Simulation summary

| crystal | system | functional | remark | result |
|---|---|---|---|---|
| the aqueous cleavage of the Si-H bond of Si-H at a corner of a ten-atom cage cut from silicon and capped with H, as on a (111) face (a cluster model of silicon) by HF2⁻ with NH4⁺ | 3 further explicit waters, etchant at 1 mol/L, its parts already together, direct path with no adduct | ωB97M-V/C-PCM//B3LYP-D4 | this method missed its lab check | Gibbs energy change ΔG for forming the prereaction complex from the separated reactants at 25 °C 37.5 kJ mol⁻¹; Gibbs energy of the activated complex minus that of the isolated reactants at 25 °C (Si–F formation and Si–H rupture with transfer of hydrogen) 133.4 kJ mol⁻¹; Gibbs free energy of the product complex relative to the separated reactants at 25 °C 3.8 kJ mol⁻¹ |
| Si(OSiH3)3-H cluster (model of silicon's native oxide) with its Si-H bond oxidized by Br2 in water | oxidation by a one-step mechanism, 1 mol dm⁻³ etchant, 3 explicit water molecules added | PBE0-D3(BJ)/SMD//B3LYP-D4 | this method missed its lab check | Gibbs energy change ΔG for forming the prereaction complex from the separated reactants at 25 °C 32.3 kJ mol⁻¹; Gibbs energy of the transition state relative to the separated reactants (Si-O forms, H-Br forms, Si-H breaks and Br-Br breaks, 25 °C) 59.6 kJ/mol; Gibbs free energy of the product complex relative to the separated reactants at 25 °C -234.7 kJ mol⁻¹ |
| aqueous oxidation of the Si-H bond of Si(OSiH3)2(SiH3)-H (a cluster model of silicon's native oxide) by H2O2 with F⁻ | 3 extra explicit H2O, preassociated etchant at 1 mol/L, multistep oxidation | ωB97M-V/SMD//B3LYP-D4 | this method missed its lab check | Gibbs energy change ΔG for forming the prereaction complex from the separated reactants at 25 °C 33.8 kJ mol⁻¹; relative Gibbs energy of TS1 (Si-O bond forming and H transfer, 25 °C, separated reactants taken as zero) 48.2 kJ mol⁻¹; free energy of the adduct intermediate relative to the isolated reactants at 25 °C 42.1 kJ mol⁻¹; G_rel of TS2 (H–O formation + Si–H scission + O–O scission + H transfer, 25 °C, zero at isolated reactants) 89.2 kJ mol⁻¹; Gibbs free energy of the product complex relative to the separated reactants at 25 °C -435.5 kJ mol⁻¹ |
| aqueous cleavage of the Si-Ge bond of SiH-Ge at a corner of a ten-atom cage cut from silicon and capped with H, as on a (111) face, with Si elsewhere (a cluster model of SiGe) by HF | 3 additional explicit H₂O, etchant at 1 mol L⁻¹, associative reaction path | ωB97M-V/C-PCM//B3LYP-D4 | this method missed its lab check | Gibbs energy change ΔG for forming the prereaction complex from the separated reactants at 25 °C 39.2 kJ mol⁻¹; relative Gibbs energy of TS1 (Si-F bond forming and H transfer, 25 °C, separated reactants taken as zero) 99.9 kJ mol⁻¹; Gibbs free energy of the first intermediate (adduct) relative to the separated reactants at 25 °C 96.6 kJ mol⁻¹; G_rel of intermediate 2 after bond scission and attachment of a new group to the center (25 °C, reference: separated reactants) 99.8 kJ mol⁻¹; ΔG(TS3, H transfer) vs. separated reactants at 25 °C 99.0 kJ mol⁻¹; Gibbs free energy of the product complex relative to the separated reactants at 25 °C 7.1 kJ mol⁻¹ |
| reaction of Sc(OH)F(H2O)–OSc(OH)2(H2O) (model compound for Sc2O3) with HF and the H3O⁺ ion that cleaves the Sc–O linkage in water | route starting with metal binding of the new group, in 1 M pre-associated etchant with 3 extra explicit solvent waters | r²SCAN-D4/SMD//B3LYP-D4 | this method missed its lab check; includes the metal's uptake of water; the metal may hold too few waters; forms with a further bridge, which can be much lower, were left out | Gibbs energy change ΔG for forming the prereaction complex from the separated reactants at 25 °C -158.2 kJ mol⁻¹ |
| aqueous cleavage of the Si-Sb bond of SiH2(OH)-SbH2 (a cluster model of antimony-doped silicon) by HF2⁻ with NH4⁺ | 3 additional explicit water molecules, 1 M preassociated etchant, associative pathway | r²SCAN-D4/SMD//B3LYP-D4 | this method missed its lab check | Gibbs energy change ΔG for forming the prereaction complex from the separated reactants at 25 °C 21.9 kJ mol⁻¹; ΔG‡(TS1) vs. separated reactants (Si–F formation, 25 °C) 45.3 kJ mol⁻¹; Gibbs free energy of the first intermediate (adduct) relative to the separated reactants at 25 °C 32.9 kJ mol⁻¹; Gibbs free energy of TS2 (Si–Sb bond cleavage) relative to the separated reactants at 25 °C 39.0 kJ mol⁻¹; G_rel of intermediate 2 after bond scission and attachment of a new group to the center (25 °C, reference: separated reactants) 29.3 kJ mol⁻¹; Gibbs free energy of the product complex relative to the separated reactants at 25 °C -70.8 kJ mol⁻¹ |
| cleavage of the Mo–O bond by H2SO4 in water for the MoO2(OH)-OMoO2OH cluster model of MoO3 | route starting with metal binding of the new group, in 1 M pre-associated etchant with 3 extra explicit solvent waters | ωB97M-V/SMD//B3LYP-D4 | this method missed its lab check; includes the metal's uptake of water; the metal may hold too few waters; forms with a further bridge, which can be much lower, were left out | Gibbs energy change ΔG for forming the prereaction complex from the separated reactants at 25 °C -5.9 kJ mol⁻¹; ΔG‡(TS1) vs. separated reactants (Mo–O formation, 25 °C) 11.3 kJ mol⁻¹; Gibbs energy change at 25 °C from the separated reactants to the first intermediate (bond uncleaved, metal bearing a new group other than water) -10.3 kJ mol⁻¹; free energy of the hydrogen-transfer transition state TS2 with respect to the isolated reactants at 25 °C 16.3 kJ mol⁻¹; ΔG of the second intermediate vs. separated reactants (bond intact, new ligand other than H2O on the metal, 25 °C) 13.6 kJ mol⁻¹; free energy at 25 °C of the third activated complex (cleavage of the Mo-O bond) with the separated reactants taken as zero 29.3 kJ mol⁻¹ |
| oxidation of the Ga–As bond in the GaAs cluster model Ga(OH)2(H2O)-AsH2 by H2O2 in aqueous solution | 6 additional explicit water molecules, 1 M etchant, stepwise oxidation | LC-ωPBE-D3(BJ)/SMD//B3LYP-D4 | this method missed its lab check; includes the metal's uptake of water; the metal may hold too few waters | Gibbs energy change ΔG for forming the prereaction complex from the separated reactants at 25 °C -11.3 kJ mol⁻¹; Gibbs energy of the first transition state relative to the separated reactants (Ga-O forms, Ga-O breaks and 2 H transfers, 25 °C) 39.1 kJ/mol; G(intermediate) − G(separated reactants) at 25 °C (bond intact, new non-aqua ligand on the metal) -4.5 kJ mol⁻¹; free energy of the second transition state (formation of the As-O bond, cleavage of the Ga-As and O-O bonds and hydrogen transfer) with respect to the isolated reactants at 25 °C 130.2 kJ mol⁻¹; Gibbs free energy of the product complex relative to the separated reactants at 25 °C -322.9 kJ mol⁻¹ |
| scission by HF(aq) with HCl(aq) of the Si–N bond in the Si(OH)F2-NHSiH3 cluster model of SiN_x | 3 additional explicit water molecules, 1 M preassociated etchant, associative pathway | DLPNO-CCSD(T)/CBS//B3LYP-D4 plus ωB97M-V/SMD solvation | this method missed its lab check | Gibbs energy change ΔG for forming the prereaction complex from the separated reactants at 25 °C 20.2 kJ mol⁻¹; relative Gibbs energy of TS1 (Si-F bond forming and H transfer, 25 °C, separated reactants taken as zero) 40.3 kJ mol⁻¹; free energy of the adduct intermediate relative to the isolated reactants at 25 °C -26.3 kJ mol⁻¹; Gibbs free energy of the product complex relative to the separated reactants at 25 °C -56.1 kJ mol⁻¹ |
| hydrolytic Si–O scission aided by H3PO4(aq) in the Si(CH3)2F-OSiH3 cluster representing a low-k SiCOH dielectric | 3 additional explicit H₂O, etchant at 1 mol L⁻¹, associative reaction path | ωB97M-V/SMD//B3LYP-D4 | this method missed its lab check | Gibbs energy change ΔG for forming the prereaction complex from the separated reactants at 25 °C 31.2 kJ mol⁻¹; ΔG‡(TS1) vs. separated reactants (Si–O formation, 25 °C) 63.7 kJ mol⁻¹; free energy of the adduct intermediate relative to the isolated reactants at 25 °C 61.1 kJ mol⁻¹; ΔG_TS2 (Si-O breaking + 2 H transfers, T = 25 °C, relative to the free reactants) 90.7 kJ mol⁻¹; Gibbs free energy of the product complex relative to the separated reactants at 25 °C 36.4 kJ mol⁻¹ |
| aqueous cleavage of the Si-O bond of Si(CH3)3-OSi(OH)3 (a cluster model of a silylated oxide or low-k film) by water (helped by H3PO4) | 1 M etchant, +3 explicit H2O, direct reaction, no adduct formed | PBE0-D3(BJ)/SMD//B3LYP-D4 | this method missed its lab check | Gibbs energy change ΔG for forming the prereaction complex from the separated reactants at 25 °C 16.3 kJ mol⁻¹ |
| the aqueous oxidation of the Si-H bond of SiH3-H by H2O2 with HF | 3 further explicit waters, etchant at 1 mol/L, its parts already together, one-step oxidation | PBE0-D3(BJ)/SMD//B3LYP-D4 | this method missed its lab check | Gibbs energy change ΔG for forming the prereaction complex from the separated reactants at 25 °C 23.9 kJ mol⁻¹; ΔG‡ vs separated reactants (Si–O and H–O formation, Si–H and O–O cleavage, transfer of 4 H, 25 °C) 125.6 kJ mol⁻¹; Gibbs free energy of the product complex relative to the separated reactants at 25 °C -401.6 kJ mol⁻¹ |
| the aqueous cleavage of the Si-O bond of SiF3-OSiH3 (a cluster model of SiO2) by acid hydrolysis with H3O⁺ | 6 further explicit waters, etchant at 1 mol/L, associative path | PBE0-D3(BJ)/SMD//B3LYP-D4 | this method missed its lab check; probably too high, as the hydronium must stay beside the bond | Gibbs energy change ΔG for forming the prereaction complex from the separated reactants at 25 °C 30.7 kJ mol⁻¹; ΔG‡(TS1) vs. separated reactants (Si–O formation, 25 °C) 39.7 kJ mol⁻¹; Gibbs free energy of the first intermediate (adduct) relative to the separated reactants at 25 °C 26.5 kJ mol⁻¹; second-intermediate free energy referenced to the free reactants (adduct, 25 °C) 23.5 kJ mol⁻¹; ΔG(TS3, H transfer) vs. separated reactants at 25 °C 37.4 kJ mol⁻¹; Gibbs energy ΔG at 25 °C of the third intermediate (an adduct) referenced to infinitely separated reactants 38.7 kJ mol⁻¹ |
| the aqueous cleavage of the Si-O bond of Si(OH)F2-OSiH3 (a cluster model of SiO2) by OH⁻ | 1 further explicit water, etchant at 1 mol/L, associative path | ωB97M-V/SMD//B3LYP-D4 | this method missed its lab check; with so few waters the separated reactants lie too high, so the etchant seems too reactive | Gibbs energy change ΔG for forming the prereaction complex from the separated reactants at 25 °C -63.1 kJ mol⁻¹; ΔG(separated reactants → TS1) for Si-O formation with 2 H transfers at 25 °C -3.7 kJ mol⁻¹; free energy of the adduct intermediate relative to the isolated reactants at 25 °C -87.4 kJ mol⁻¹; Gibbs energy of the Si–O cleavage/H-transfer transition state TS2 at 25 °C relative to the reactants at infinite separation -22.8 kJ mol⁻¹; Gibbs free energy of the product complex relative to the separated reactants at 25 °C -76.6 kJ mol⁻¹ |
| cleavage of the Ga–Sb bond by HBr in water for the Ga(OH)2(H2O)-SbH2 cluster model of GaSb | route starting with metal binding of the new group, in 1 M pre-associated etchant with 3 extra explicit solvent waters | LC-ωPBE-D3(BJ)/SMD//B3LYP-D4 | this method missed its lab check; includes the metal's uptake of water; the metal may hold too few waters | Gibbs energy change ΔG for forming the prereaction complex from the separated reactants at 25 °C -29.4 kJ mol⁻¹; ΔG‡(TS1) vs. separated reactants (Ga–Br formation, 25 °C) -10.9 kJ mol⁻¹; Gibbs energy change at 25 °C from the separated reactants to the first intermediate (bond uncleaved, metal bearing a new group other than water) -49.9 kJ mol⁻¹; free energy of the hydrogen-transfer transition state TS2 with respect to the isolated reactants at 25 °C 43.5 kJ mol⁻¹; ΔG of the second intermediate vs. separated reactants (bond intact, new ligand other than H2O on the metal, 25 °C) 3.7 kJ mol⁻¹; free energy at 25 °C of the third activated complex (cleavage of the Ga-Sb bond) with the separated reactants taken as zero 21.8 kJ mol⁻¹ |
| the aqueous cleavage of the Si-H bond of Si(SiH3)3-H (a cluster model of silicon) by HF | 4 further explicit waters, etchant at 1 mol/L, associative path | ωB97M-V/C-PCM//B3LYP-D4 | this method missed its lab check | Gibbs energy change ΔG for forming the prereaction complex from the separated reactants at 25 °C 35.6 kJ mol⁻¹; free energy of the adduct intermediate relative to the isolated reactants at 25 °C 99.2 kJ mol⁻¹; Gibbs free energy of TS2 (Si–H bond cleavage with H transfer) relative to the separated reactants at 25 °C 103.3 kJ mol⁻¹; Gibbs free energy of the product complex relative to the separated reactants at 25 °C -19.3 kJ mol⁻¹ |
| cleavage of the SiH-Si backbond by OH⁻ in water at a corner of the H-capped Si10 cage model of Si(111) | 3 additional explicit H₂O, etchant at 1 mol L⁻¹, associative reaction path | r²SCAN-D4/SMD//B3LYP-D4 | this method missed its lab check | Gibbs energy change ΔG for forming the prereaction complex from the separated reactants at 25 °C 28.6 kJ mol⁻¹; ΔG‡(TS1) vs. separated reactants (Si–O formation, 25 °C) 55.9 kJ mol⁻¹; Gibbs free energy of the first intermediate (adduct) relative to the separated reactants at 25 °C 35.1 kJ mol⁻¹; G_rel of intermediate 2 after bond scission and attachment of a new group to the center (25 °C, reference: separated reactants) 31.7 kJ mol⁻¹; ΔG(TS3, H transfer) vs. separated reactants at 25 °C 44.6 kJ mol⁻¹; Gibbs free energy of the product complex relative to the separated reactants at 25 °C -42.5 kJ mol⁻¹ |
| Si-H bond scission in Si(SiH3)(OH)2-H by HF2⁻ and NH4⁺ in aqueous solution (model of silicon) | 3 additional explicit water molecules, 1 M preassociated etchant, associative pathway | LC-ωPBE-D3(BJ)/SMD//B3LYP-D4 | this method missed its lab check | Gibbs energy change ΔG for forming the prereaction complex from the separated reactants at 25 °C 18.5 kJ mol⁻¹; ΔG‡(TS1) vs. separated reactants (Si–F formation, 25 °C) 50.2 kJ mol⁻¹; free energy of the adduct intermediate relative to the isolated reactants at 25 °C 36.1 kJ mol⁻¹; TS2 free energy referenced to the infinitely separated reactants (Si–H bond rupture and 2-fold H transfer, 25 °C) 70.0 kJ mol⁻¹; Gibbs free energy of the product complex relative to the separated reactants at 25 °C -81.2 kJ mol⁻¹ |
| aqueous cleavage of the Si-O bond of Si(OH)3-OAl(OH)3⁻ (a cluster model of a silicate of Al) by water (helped by H3PO4) | 3 additional explicit H₂O, etchant at 1 mol L⁻¹, associative reaction path | ωB97M-V/C-PCM//B3LYP-D4 | this method missed its lab check; includes the metal's uptake of water; the metal may hold too few waters; forms with a further bridge, which can be much lower, were left out | Gibbs energy change ΔG for forming the prereaction complex from the separated reactants at 25 °C -11.4 kJ mol⁻¹; second-intermediate free energy referenced to the free reactants (adduct, 25 °C) 45.9 kJ mol⁻¹; Gibbs free energy of the product complex relative to the separated reactants at 25 °C 2.7 kJ mol⁻¹ |
| aqueous NH3-assisted hydrolysis of the Si-O bond of Si(OH)2-O in the ring Si(OH)2O(SiH2O)3 (a cluster model of SiO2) | 3 additional explicit H₂O, etchant at 1 mol L⁻¹, associative reaction path | ωB97M-V/SMD//B3LYP-D4 | this method missed its lab check | Gibbs energy change ΔG for forming the prereaction complex from the separated reactants at 25 °C 14.1 kJ mol⁻¹; relative Gibbs energy of TS1 (Si-O bond forming and H transfer, 25 °C, separated reactants taken as zero) 51.2 kJ mol⁻¹; free energy of the adduct intermediate relative to the isolated reactants at 25 °C 39.4 kJ mol⁻¹; Gibbs free energy of TS2 (Si–O bond cleavage) relative to the separated reactants at 25 °C 62.6 kJ mol⁻¹; Gibbs free energy of the product complex relative to the separated reactants at 25 °C 14.8 kJ mol⁻¹ |
| cleavage of the Al–N bond by HF in water for the Al(OH)F(H2O)-NHAl(OH)2(H2O) cluster model of AlN | 3 additional explicit water molecules, 1 M etchant, pathway in which the metal first binds the incoming group | ωB97M-V/C-PCM//B3LYP-D4 | this method missed its lab check; includes the metal's uptake of water; the metal may hold too few waters; forms with a further bridge, which can be much lower, were left out | Gibbs energy change ΔG for forming the prereaction complex from the separated reactants at 25 °C -42.5 kJ mol⁻¹; ΔG‡(TS1) vs. separated reactants (Al–F formation, 25 °C) 0.5 kJ mol⁻¹; G(intermediate) − G(separated reactants) at 25 °C (bond intact, new non-aqua ligand on the metal) -67.8 kJ mol⁻¹; Gibbs free energy of TS2 (Al–N bond cleavage) relative to the separated reactants at 25 °C -7.8 kJ mol⁻¹; Gibbs free energy of the product complex relative to the separated reactants at 25 °C -103.9 kJ mol⁻¹ |
| H3PO4-induced splitting of the Si–N bond in a water-solvated silicon nitride cluster (Si(OH)3-N(SiH3)2) | 3 additional explicit H₂O, etchant at 1 mol L⁻¹, associative reaction path | ωB97M-V/C-PCM//B3LYP-D4 | this method missed its lab check | Gibbs energy change ΔG for forming the prereaction complex from the separated reactants at 25 °C 8.7 kJ mol⁻¹ |
| aqueous-phase scission of the gallium–nitrogen bond in Ga(NH2)2(NH3)-NHGa(NH2)2(NH3) (a molecular model for GaN) by the HF2⁻ ion | 3 additional explicit water molecules, 1 M etchant, pathway in which the metal first binds the incoming group | PBE0-D3(BJ)/SMD//B3LYP-D4 | this method missed its lab check; includes the metal's uptake of water; the metal may hold too few waters; forms with a further bridge, which can be much lower, were left out | Gibbs energy change ΔG for forming the prereaction complex from the separated reactants at 25 °C -100.6 kJ mol⁻¹; ΔG‡(TS1) vs. separated reactants (Ga–F formation, 25 °C) -57.5 kJ mol⁻¹; G(intermediate) − G(separated reactants) at 25 °C (bond intact, new non-aqua ligand on the metal) -76.4 kJ mol⁻¹; Gibbs free energy of TS2 (Ga–N bond cleavage) relative to the separated reactants at 25 °C -48.2 kJ mol⁻¹; Gibbs free energy of the product complex relative to the separated reactants at 25 °C -86.0 kJ mol⁻¹ |
| hydrolysis of the Si–C bond of Si(OH)3-CH3 (a low-k organosilicate cluster model) in aqueous solution | no additional explicit waters, 1 M etchant, direct pathway without adduct formation | r²SCAN-D4/SMD//B3LYP-D4 | this method missed its lab check | Gibbs energy change ΔG for forming the prereaction complex from the separated reactants at 25 °C 6.3 kJ mol⁻¹; G_rel(TS) referenced to separated reactants, Si-O bond making, Si-C bond breaking plus H transfer, 25 °C 192.4 kJ mol⁻¹; Gibbs free energy of the product complex relative to the separated reactants at 25 °C -81.9 kJ mol⁻¹ |
| oxidation of the Ge–Si bond in the SiGe cluster model Ge(SiH3)(OH)2-SiH3 by H2SO5 in aqueous solution | 3 extra explicit H2O, preassociated etchant at 1 mol/L, multistep oxidation | r²SCAN-D4/SMD//B3LYP-D4 | this method missed its lab check | Gibbs energy change ΔG for forming the prereaction complex from the separated reactants at 25 °C -4.3 kJ mol⁻¹ |
| aqueous-phase scission of the silicon–germanium bond in Si(GeH3)(OH)2-GeH3 (a molecular model for SiGe) by the HF2⁻ ion | cluster-continuum, 1 added explicit waters, etchant at 1 M, addition–elimination via an adduct | ωB97M-V/SMD//B3LYP-D4 | this method missed its lab check; with so few waters the separated reactants lie too high, so the etchant seems too reactive | Gibbs energy change ΔG for forming the prereaction complex from the separated reactants at 25 °C 7.9 kJ mol⁻¹; ΔG‡(TS1) vs. separated reactants (Si–F formation, 25 °C) 45.2 kJ mol⁻¹; Gibbs free energy of the first intermediate (adduct) relative to the separated reactants at 25 °C 24.0 kJ mol⁻¹; Gibbs free energy of TS2 (Si–Ge bond cleavage) relative to the separated reactants at 25 °C 38.5 kJ mol⁻¹; G_rel of intermediate 2 after bond scission and attachment of a new group to the center (25 °C, reference: separated reactants) 15.2 kJ mol⁻¹; Gibbs free energy of TS3 (2 H transfers) relative to the separated reactants at 25 °C 17.6 kJ mol⁻¹ |
| aqueous-phase scission of the silicon–oxygen bond in Si(GeH3)3-OH (a molecular model for SiGe) by the HF2⁻ ion | 3 additional explicit H₂O, etchant at 1 mol L⁻¹, associative reaction path | r²SCAN-D4/SMD//B3LYP-D4 | this method missed its lab check | Gibbs energy change ΔG for forming the prereaction complex from the separated reactants at 25 °C 13.2 kJ mol⁻¹; ΔG(separated reactants → TS1) for Si-F formation with 2 H transfers at 25 °C 46.5 kJ mol⁻¹; free energy of the adduct intermediate relative to the isolated reactants at 25 °C 39.6 kJ mol⁻¹; Gibbs free energy of the product complex relative to the separated reactants at 25 °C 9.4 kJ mol⁻¹ |
| aqueous cleavage of the Si-O bond of SiF3-OAs(OH)2 (a cluster model of arsenic-doped oxide) by water (helped by H3PO4) | 3 additional explicit H₂O, etchant at 1 mol L⁻¹, associative reaction path | r²SCAN-D4/SMD//B3LYP-D4 | this method missed its lab check | Gibbs energy change ΔG for forming the prereaction complex from the separated reactants at 25 °C 10.8 kJ mol⁻¹ |
| aqueous-phase scission of the silicon–oxygen bond in Si(OH)3-OSi(OH)2F (a molecular model for SiO2) by the OH⁻ ion | 3 additional explicit H₂O, etchant at 1 mol L⁻¹, associative reaction path | LC-ωPBE-D3(BJ)/SMD//B3LYP-D4 | this method missed its lab check | Gibbs energy change ΔG for forming the prereaction complex from the separated reactants at 25 °C -39.2 kJ mol⁻¹; ΔG(separated reactants → TS1) for Si-O formation with 2 H transfers at 25 °C 26.5 kJ mol⁻¹; free energy of the adduct intermediate relative to the isolated reactants at 25 °C -1.6 kJ mol⁻¹; Gibbs free energy of TS2 (Si–O bond cleavage) relative to the separated reactants at 25 °C 17.6 kJ mol⁻¹; Gibbs free energy of the product complex relative to the separated reactants at 25 °C -19.3 kJ mol⁻¹ |
| Ti–O bond cleavage in Ti(OH)F2-OTi(OH)3 (a cluster model of TiO2) by F⁻ in aqueous solution | 3 additional explicit water molecules, 1 M etchant, pathway in which the metal first binds the incoming group | LC-ωPBE-D3(BJ)/SMD//B3LYP-D4 | this method missed its lab check; includes the metal's uptake of water; the metal may hold too few waters; forms with a further bridge, which can be much lower, were left out | Gibbs energy change ΔG for forming the prereaction complex from the separated reactants at 25 °C -11.5 kJ mol⁻¹; relative Gibbs energy of TS1 (Ti-F bond forming and H transfer, 25 °C, separated reactants taken as zero) 10.9 kJ mol⁻¹; Gibbs energy change at 25 °C from the separated reactants to the first intermediate (bond uncleaved, metal bearing a new group other than water) -37.8 kJ mol⁻¹; free energy of the hydrogen-transfer transition state TS2 with respect to the isolated reactants at 25 °C 0.0 kJ mol⁻¹; ΔG of the second intermediate vs. separated reactants (bond intact, new ligand other than H2O on the metal, 25 °C) -29.6 kJ mol⁻¹; Gibbs free energy of the product complex relative to the separated reactants at 25 °C -10.9 kJ mol⁻¹ |
| the aqueous oxidation of the Ge-H bond of GeH(SiH3)2-H (a cluster model of SiGe) by H2SO5 | 3 further explicit waters, etchant at 1 mol/L, its parts already together, one-step oxidation | r²SCAN-D4/SMD//B3LYP-D4 | this method missed its lab check | Gibbs energy change ΔG for forming the prereaction complex from the separated reactants at 25 °C 35.5 kJ mol⁻¹; Gibbs free energy of activation from the separated reactants, Ge–O and H–O forming, Ge–H and O–O breaking, H transferred, T = 25 °C 71.0 kJ mol⁻¹; Gibbs free energy of the product complex relative to the separated reactants at 25 °C -340.4 kJ mol⁻¹ |
| aqueous-phase scission of the indium–oxygen bond in In(OH)2(H2O)-OIn(OH)2(H2O) (a molecular model for In2O3) by the HF2⁻ ion | 3 additional explicit water molecules, 1 M etchant, pathway in which the metal first binds the incoming group | r²SCAN-D4/SMD//B3LYP-D4 | this method missed its lab check; includes the metal's uptake of water; the metal may hold too few waters; forms with a further bridge, which can be much lower, were left out | Gibbs energy change ΔG for forming the prereaction complex from the separated reactants at 25 °C -77.6 kJ mol⁻¹; TS1 Gibbs energy minus the sum of the isolated reactant Gibbs energies (In-F formation, In-O scission, T = 25 °C) -48.1 kJ mol⁻¹; Gibbs energy change at 25 °C from the separated reactants to the first intermediate (bond uncleaved, metal bearing a new group other than water) -95.1 kJ mol⁻¹ |